We ran r2SCAN on BaCaGe4 (space group Immm) and found that its Drude plasma energy ħΩ_p is 4.57 eV, its rms band velocity at the Fermi level is 7.48 ×10⁵ m/s, its ρ_0λ product is 18.5 ×10⁻¹⁶ Ω m², its lowest plasma frequency ω_p is 2.76 eV, its largest principal plasma frequency is 5.86 eV and its ρ × λ (best axis) is 12.3 ×10⁻¹⁶ Ω m².

We ran r2SCAN on Bi4InPd15 (space group P4/mmm, No. 123) and found that its Drude plasma energy ħΩ_p is 3.13 eV, its rms band velocity at the Fermi level is 3.19 ×10⁵ m/s, its ρ_0λ product is 18.6 ×10⁻¹⁶ Ω m², its lowest plasma frequency ω_p is 2.30 eV, its largest principal plasma frequency is 3.47 eV and its ρ × λ (best axis) is 15.1 ×10⁻¹⁶ Ω m².

When Bi4Pd2Ir (space group C2/m, No. 12) is calculated with r2SCAN, the Drude plasma energy ħΩ_p is 4.41 eV, the rms band velocity at the Fermi level is 6.49 ×10⁵ m/s, the ρ_0λ product is 17.8 ×10⁻¹⁶ Ω m², the lowest plasma frequency ω_p is 3.51 eV, the largest principal plasma frequency is 5.45 eV and the ρ × λ (best axis) is 12.3 ×10⁻¹⁶ Ω m².

When InAu6Ca (space group Pm-3, No. 200) is calculated with r2SCAN, the Drude plasma energy ħΩ_p is 5.64 eV, the rms band velocity at the Fermi level is 9.30 ×10⁵ m/s and the ρ_0λ product is 15.3 ×10⁻¹⁶ Ω m².

We ran r2SCAN on Sn6Hf5Sc5 (space group Amm2, No. 38) and found that its Drude plasma energy ħΩ_p is 1.79 eV, its rms band velocity at the Fermi level is 2.36 ×10⁵ m/s, its ρ_0λ product is 38.1 ×10⁻¹⁶ Ω m², its lowest plasma frequency ω_p is 1.49 eV, its largest principal plasma frequency is 2.22 eV and its ρ × λ (best axis) is 25.6 ×10⁻¹⁶ Ω m².

When Ga3Cu4Ca2Ge (space group P-4m2, No. 115) is calculated with r2SCAN, the Drude plasma energy ħΩ_p is 5.37 eV, the rms band velocity at the Fermi level is 7.20 ×10⁵ m/s, the ρ_0λ product is 13.0 ×10⁻¹⁶ Ω m², the lowest plasma frequency ω_p is 2.65 eV, the largest principal plasma frequency is 6.30 eV and the ρ × λ (best axis) is 9.52 ×10⁻¹⁶ Ω m².

When PtRh2W (space group Amm2, No. 38) is calculated with r2SCAN, the Drude plasma energy ħΩ_p is 2.96 eV, the rms band velocity at the Fermi level is 2.75 ×10⁵ m/s, the ρ_0λ product is 17.4 ×10⁻¹⁶ Ω m², the lowest plasma frequency ω_p is 2.26 eV, the largest principal plasma frequency is 3.30 eV and the ρ × λ (best axis) is 14.8 ×10⁻¹⁶ Ω m².

We ran r2SCAN on La3CoNi (space group C2/m) and found that its Drude plasma energy ħΩ_p is 2.61 eV, its rms band velocity at the Fermi level is 2.83 ×10⁵ m/s, its ρ_0λ product is 22.0 ×10⁻¹⁶ Ω m², its lowest plasma frequency ω_p is 2.18 eV, its largest principal plasma frequency is 3.10 eV and its ρ × λ (best axis) is 16.5 ×10⁻¹⁶ Ω m².

We ran r2SCAN on Fe2ZrCP (space group Cmcm, No. 63) and found that its Drude plasma energy ħΩ_p is 1.89 eV, its rms band velocity at the Fermi level is 1.83 ×10⁵ m/s, its ρ_0λ product is 28.0 ×10⁻¹⁶ Ω m², its lowest plasma frequency ω_p is 1.85 eV, its largest principal plasma frequency is 1.95 eV and its ρ × λ (best axis) is 25.9 ×10⁻¹⁶ Ω m².

We ran r2SCAN on Ru2TiSc (space group P4/mmm, No. 123) and found that its Drude plasma energy ħΩ_p is 5.90 eV, its rms band velocity at the Fermi level is 6.91 ×10⁵ m/s, its ρ_0λ product is 10.6 ×10⁻¹⁶ Ω m², its lowest plasma frequency ω_p is 5.74 eV, its largest principal plasma frequency is 5.97 eV and its ρ × λ (best axis) is 10.1 ×10⁻¹⁶ Ω m².

We ran r2SCAN on Zr4GeP2 (space group Cmcm, No. 63) and found that its Drude plasma energy ħΩ_p is 2.21 eV, its rms band velocity at the Fermi level is 3.45 ×10⁵ m/s, its ρ_0λ product is 36.5 ×10⁻¹⁶ Ω m², its lowest plasma frequency ω_p is 1.82 eV, its largest principal plasma frequency is 2.56 eV and its ρ × λ (best axis) is 27.1 ×10⁻¹⁶ Ω m².

When Rh3SnB (space group P4/mbm) is calculated with r2SCAN, the Drude plasma energy ħΩ_p is 1.23 eV, the rms band velocity at the Fermi level is 2.34 ×10⁵ m/s, the ρ_0λ product is 84.8 ×10⁻¹⁶ Ω m², the lowest plasma frequency ω_p is 1.03 eV, the largest principal plasma frequency is 1.32 eV and the ρ × λ (best axis) is 75.2 ×10⁻¹⁶ Ω m².

We ran r²SCAN+rVV10 on Pd2BiF8 (space group C2/m, No. 12) and found that its Drude plasma energy ħΩ_p is 1.80 eV, its rms band velocity at the Fermi level is 4.15 ×10⁵ m/s, its ρ_0λ product is 62.7 ×10⁻¹⁶ Ω m², its lowest plasma frequency ω_p is 0.09 eV, its largest principal plasma frequency is 3.11 eV and its ρ × λ (best axis) is 21.0 ×10⁻¹⁶ Ω m².

When Sn9In2Sr3 (space group Immm, No. 71) is calculated with r2SCAN, the Drude plasma energy ħΩ_p is 4.06 eV, the rms band velocity at the Fermi level is 6.78 ×10⁵ m/s, the ρ_0λ product is 21.9 ×10⁻¹⁶ Ω m², the lowest plasma frequency ω_p is 3.30 eV, the largest principal plasma frequency is 4.87 eV and the ρ × λ (best axis) is 15.9 ×10⁻¹⁶ Ω m².

When Hf5RuRh4 (space group P4/mmm) is calculated with r2SCAN, the Drude plasma energy ħΩ_p is 5.56 eV, the rms band velocity at the Fermi level is 5.07 ×10⁵ m/s, the ρ_0λ product is 8.52 ×10⁻¹⁶ Ω m², the lowest plasma frequency ω_p is 5.20 eV, the largest principal plasma frequency is 5.74 eV and the ρ × λ (best axis) is 8.03 ×10⁻¹⁶ Ω m².

When Ni3SiP (space group Pmc2_1, No. 26) is calculated with r2SCAN, the Drude plasma energy ħΩ_p is 4.18 eV, the rms band velocity at the Fermi level is 4.67 ×10⁵ m/s, the ρ_0λ product is 14.4 ×10⁻¹⁶ Ω m², the lowest plasma frequency ω_p is 2.90 eV, the largest principal plasma frequency is 5.06 eV and the ρ × λ (best axis) is 10.5 ×10⁻¹⁶ Ω m².

When Ir4HfLa2Si3 (space group P-4m2, No. 115) is calculated with r2SCAN, the Drude plasma energy ħΩ_p is 3.19 eV, the rms band velocity at the Fermi level is 4.41 ×10⁵ m/s, the ρ_0λ product is 22.0 ×10⁻¹⁶ Ω m², the lowest plasma frequency ω_p is 2.41 eV, the largest principal plasma frequency is 3.52 eV and the ρ × λ (best axis) is 17.9 ×10⁻¹⁶ Ω m².

When InNi3La2Ge4 (space group P-4m2, No. 115) is calculated with r2SCAN, the Drude plasma energy ħΩ_p is 3.94 eV, the rms band velocity at the Fermi level is 5.00 ×10⁵ m/s, the ρ_0λ product is 17.2 ×10⁻¹⁶ Ω m², the lowest plasma frequency ω_p is 2.29 eV, the largest principal plasma frequency is 4.54 eV and the ρ × λ (best axis) is 13.3 ×10⁻¹⁶ Ω m².

When Ga3V2Nb (space group Cmmm, No. 65) is calculated with r2SCAN, the Drude plasma energy ħΩ_p is 3.64 eV, the rms band velocity at the Fermi level is 4.10 ×10⁵ m/s, the ρ_0λ product is 16.6 ×10⁻¹⁶ Ω m², the lowest plasma frequency ω_p is 3.13 eV, the largest principal plasma frequency is 3.96 eV and the ρ × λ (best axis) is 14.0 ×10⁻¹⁶ Ω m².

When SnRu2NiSc4 (space group R-3m, No. 166) is calculated with r2SCAN, the Drude plasma energy ħΩ_p is 3.61 eV, the rms band velocity at the Fermi level is 4.68 ×10⁵ m/s, the ρ_0λ product is 18.9 ×10⁻¹⁶ Ω m², the lowest plasma frequency ω_p is 3.30 eV, the largest principal plasma frequency is 3.75 eV and the ρ × λ (best axis) is 17.5 ×10⁻¹⁶ Ω m².

When SrCa14Mg (space group P4/mmm) is calculated with r2SCAN, the Drude plasma energy ħΩ_p is 2.95 eV, the rms band velocity at the Fermi level is 3.61 ×10⁵ m/s and the ρ_0λ product is 22.1 ×10⁻¹⁶ Ω m².

When Y4RhGa3 (space group Pmm2) is calculated with r2SCAN, the Drude plasma energy ħΩ_p is 2.88 eV, the rms band velocity at the Fermi level is 2.91 ×10⁵ m/s, the ρ_0λ product is 18.8 ×10⁻¹⁶ Ω m², the lowest plasma frequency ω_p is 1.44 eV, the largest principal plasma frequency is 3.44 eV and the ρ × λ (best axis) is 13.5 ×10⁻¹⁶ Ω m².

We ran r²SCAN+rVV10 on La3AsTe2 (space group Immm, No. 71) and found that its Drude plasma energy ħΩ_p is 4.01 eV, its rms band velocity at the Fermi level is 6.36 ×10⁵ m/s, its ρ_0λ product is 20.0 ×10⁻¹⁶ Ω m², its lowest plasma frequency ω_p is 3.43 eV, its largest principal plasma frequency is 4.49 eV and its ρ × λ (best axis) is 16.6 ×10⁻¹⁶ Ω m².

We ran r²SCAN+rVV10 on NbZrSe4 (space group P2/m, No. 10) and found that its Drude plasma energy ħΩ_p is 3.20 eV, its rms band velocity at the Fermi level is 4.80 ×10⁵ m/s, its ρ_0λ product is 23.5 ×10⁻¹⁶ Ω m², its lowest plasma frequency ω_p is 1.17 eV, its largest principal plasma frequency is 4.06 eV and its ρ × λ (best axis) is 15.1 ×10⁻¹⁶ Ω m².